PBE gives the (001) surface of rock-salt InN (Fm-3m) (13.9 Å film) (remark: doubtful: it includes the strain energy of another functional's geometry) a surface energy of 0.7 J/m².
r²SCAN gives the (010) surface of TaNbP2 (Imm2) (6.7 Å film) a surface energy of 2.8 J/m².
PET-OMAD-S (machine-learned potential) predicts that fluorite-type Al₂Cu(110) (8.1 Å film) has a surface energy of 1.4 J/m².
r²SCAN gives tetragonal Al1 Ga2 Sb3(100) (I4̄m2) (6.6 Å film) a surface energy of 0.6 J/m².
PET-OMat-S (machine-learned potential) gives costibite CoSbS(100) (5.4 Å film) a surface energy of 1.0 J/m².
MACE-MPA-0 (machine-learned potential) predicts that rhombohedral ordered Mg₀.₅Cd₀.₅S₀.₅Se₀.₅(112̄0) (R3m) (4.2 Å film) has a surface energy of 0.3 J/m².
MACE-MPA-0 (machine-learned potential) predicts that the (110) surface of B2 AlPt (Pm-3m) (8.7 Å film) has a surface energy of 0.8 J/m².
EAM (force field) gives the (010) surface of MoFe (Cmme) (8.3 Å film) a surface energy of 1.7 J/m².
PBE gives hexagonal ordered KCd₀.₅Zn₀.₅Bi(112̄0) (P6̄m2) (9.6 Å film) (remark: doubtful: it includes the strain energy of another functional's geometry) a surface energy of 0.3 J/m².
PBEsol predicts that the (010) surface of orthorhombic Sr2Si (Pnma) (5.2 Å film) (remark: doubtful: it includes the strain energy of another functional's geometry) has a surface energy of 0.5 J/m².
PBE gives monoclinic Ge2 N4 Si1(010) (P2₁/m) (7.5 Å film) (remark: doubtful: it includes the strain energy of another functional's geometry) a surface energy of 2.1 J/m².
optB88-vdW gives the (100) surface of orthorhombic ZnGeN2 (Pna21) (8.3 Å film) (remark: doubtful: it includes the strain energy of another functional's geometry) a surface energy of 1.8 J/m².